| crystal | space group | case | method | result |
|---|---|---|---|---|
| NdRh₆Ge₄ | P6̄m2 | - | TPSS | DOS within ~0.4 eV of EF 0.423 states/eV per atom |
| PtAuIn₃ | P2/m | - | r2SCAN | average nearest-neighbor distance at the 11-coordinate Pt site 2.977 Å |
| Sn2GeTe3 | C2/c | - | PBEsol | computed bandgap energy 0.0 eV |
| BiFeO3 | P4mm | +3% uniaxial strain along [100] | TASK | computed bandgap energy 2.4 eV |
| CuAlF4 | P-43m | - | r2SCAN | unit-cell edge length a 4.332 Å; mass density 3.402 g/cm³; average nearest-neighbor distance 1.748 Å; minimum distance from Al to its nearest neighbors 1.685 Å; distance from Al to its farthest first-shell neighbor 1.685 Å |
| BaSr₂Ti₃O₉ | P3̄m1 | +1.6% uniaxial deformation along [112̄0] | r2SCAN | mean ε_trans -0.355 % |
| Al₄BP₅ | R3m | - | HSE06 | computed lowest direct bandgap 1.881 eV; harmonic mean of the directional hole effective masses 0.351 m_e |
| Mg₃SeTe₂ | P3̄m1 | - | r2SCAN | ΔHf -1.1 eV per atom |